{"compound": "YScAl4", "space_group": "F-43m", "method": "WC", "mean density of states in a window of roughly ±0.2 eV centred on EF [states/eV per atom]": 0.640}
{"compound": "Hf2ReS3Te3", "space_group": "P3m1", "method": "r²SCAN+rVV10", "volume [Å³ per atom]": 24.9}
{"compound": "MgScGa2", "space_group": "P4/mmm", "method": "MACE-MPA-0 (machine-learned potential)", "lowest optical phonon frequency at Γ (imaginary shown as negative) [cm⁻¹]": 98.04}
{"compound": "hexagonal Mn3Ge", "space_group": "P63/mmc", "method": "r2SCAN", "net spin moment [Bohr magnetons per atom]": 2.60, "lab value": "Mn3Ge (D0_22, I4/mmm): saturation moment per atom 0.23 μB (298 K, composition Mn3.4Ge)"}
{"compound": "NaTlO2", "space_group": "R3m", "method": "SOGGA", "remark": "doubtful", "mean clamped-ion dielectric constant": 5.137, "directionally averaged long-wavelength refractive index": 2.267}
{"compound": "silicon(IV) oxide", "space_group": "Cc", "system": "-0.8% (010) biaxial strain", "method": "mBEEF", "calculated band gap [eV]": 6.30, "lab value": "unstrained SiO2 (quartz, P3121): band gap 9.0 eV (approximate)"}
{"compound": "RbAgSb2S4", "space_group": "C2", "system": "on the lattice of RbKSb2S4", "method": "r2SCAN", "remark": "doubtful: a control may not isolate what it is meant to, or may not be quite as described", "calculated minimum direct energy gap [eV]": 1.897}
{"compound": "CaGa4O7", "space_group": "C2/c", "method": "WC", "remark": "doubtful: it includes the strain energy of another functional's geometry", "formation enthalpy [eV per atom]": -2.03}
{"compound": "Ta2W7", "space_group": "P-3m1", "method": "MACE-MPA-0 (machine-learned potential)", "C44 [GPa]": 149.9, "Voigt-Reuss-Hill Poisson ratio ν_VRH": 0.331, "longitudinal wave velocity of the polycrystalline aggregate [km/s]": 5.365, "transverse elastic wave velocity in the polycrystal [km/s]": 2.694, "Debye temperature from elastic constants [K]": 353.6}
{"compound": "BaSrSTe", "space_group": "R3m", "method": "rSCAN", "volume [Å³ per atom]": 35.2}
{"compound": "Mn2PtGe", "space_group": "P4/mmm", "system": "uniaxial strain ∥ [100]: -1.2%", "method": "HSE12", "remark": "without LO-TO splitting", "top zone-centre optical mode [cm⁻¹]": 242}
{"compound": "GeSi5", "space_group": "Imm2", "system": "-1.5% uniaxial strain along [010]", "method": "r2SCAN", "calculated band gap [eV]": 0.59}
{"compound": "HfTiZnCu", "space_group": "P4mm", "system": "same cell size and shape as HfTiAuCu", "method": "HSE06", "calculated band gap [eV]": 0.00}
{"compound": "La4O", "space_group": "Pm-3m", "system": "(110) in-plane biaxial strain of -2.4%, no out-of-plane cell relaxation", "method": "PET-OMat-S (machine-learned potential)", "remark": "without LO-TO splitting", "top zone-centre optical mode [cm⁻¹]": 295}
{"compound": "PbHg3S2Te2", "space_group": "Amm2", "method": "PET-OMAD-S (machine-learned potential)", "volume [Å³ per atom]": 30.0}
{"compound": "Rb2KTlI4", "space_group": "P2/m", "method": "r2SCAN", "remark": "doubtful", "me* [m₀]": 0.54}
{"compound": "ordered NdNiGe0.5Si0.5", "space_group": "P-6m2", "method": "HSE06", "net spin moment [Bohr magnetons per atom]": 1.25}
{"compound": "Rb3AlH6", "space_group": "Fm-3m", "method": "HSE06", "calculated band gap [eV]": 3.77}
{"compound": "LuTaSe4", "space_group": "P2/c", "method": "PBEsol", "transverse elastic wave velocity in the polycrystal [km/s]": 1.528, "Debye temperature from elastic constants [K]": 179.0}
{"compound": "TiTaMo2", "space_group": "F-43m", "method": "HSE06", "bulk modulus B0 [GPa]": 219}
{"compound": "Mg4GeSe5", "space_group": "I4/m", "method": "HSE06", "remark": "doubtful: the cell's symmetry or starting geometry may have kept it from a lower structure", "calculated minimum direct energy gap [eV]": 1.734}
{"compound": "ordered Hf0.25Ti0.75N", "space_group": "Pmmm", "method": "PET-OMAD-S (machine-learned potential)", "isotropic shear modulus μ (Hill approximation) [GPa]": 152.1, "Young's modulus E in the Hill approximation [GPa]": 378.5, "Voigt-Reuss-Hill Poisson ratio ν_VRH": 0.244, "longitudinal wave velocity of the polycrystalline aggregate [km/s]": 7.526, "transverse elastic wave velocity in the polycrystal [km/s]": 4.377, "Debye temperature from elastic constants [K]": 673.6}
{"compound": "ordered Sc0.5In0.25Al0.25N", "space_group": "P2/m", "system": "uniaxial strain ∥ [100]: +2.4%", "method": "mTASK", "calculated minimum direct energy gap [eV]": 2.611}
{"compound": "InGa3PSb3", "space_group": "P3m1", "system": "+1% uniaxial strain along [0001]", "method": "PET-OMat-S (machine-learned potential)", "lowest optical phonon frequency at Γ (imaginary shown as negative) [cm⁻¹]": 28.15}
{"compound": "KNaMgTe2", "space_group": "I-4m2", "method": "vdW-DF3-opt1", "me* [m₀]": 0.20}
{"compound": "ScAlBi2O6", "space_group": "Cm", "method": "rev-vdW-DF2", "remark": "doubtful: it includes the strain energy of another functional's geometry", "energy relative to the composition-weighted average of ScBiO3 and AlBiO3 in their C2/m forms [meV/atom]": 19.82}
{"compound": "Fe3Ag3O4", "space_group": "R-3m", "system": "same cell size and shape as Ag3Au3O4", "method": "PET-OMat-S (machine-learned potential)", "lowest optical phonon frequency at Γ (imaginary shown as negative) [cm⁻¹]": 18.10}
{"compound": "Hf2GeN", "space_group": "P63/mmc", "system": "+1.2% biaxial strain in the (0001) plane", "method": "PBEsol", "volume [Å³ per atom]": 15.1}
{"compound": "magnesium carbodiimide", "space_group": "R-3m", "method": "GLLB-SC", "remark": "doubtful: the differences between the cells may be largely numerical noise or rounding", "me* [m₀]": 1.14}
{"compound": "ordered SrHf0.5Zr0.5O3", "space_group": "I4/m", "method": "r²SCAN+D3(BJ)-ATM", "remark": "doubtful: the cell and its end members may not have kept one structure", "energy relative to the composition-weighted average of SrHfO3 and SrZrO3 in their I4/mcm forms [meV/atom]": -0.006}
{"compound": "Co4CuAgAl2", "space_group": "Cmmm", "method": "WC", "mean density of states in a window of roughly ±0.4 eV centred on EF [states/eV per atom]": 1.279, "spin polarization near the Fermi level [%]": -70.65, "largest atomic spin magnetic moment [μB]": 1.136}
{"compound": "Na2CdI4", "space_group": "I-42m", "method": "r2SCAN", "me* [m₀]": 0.49}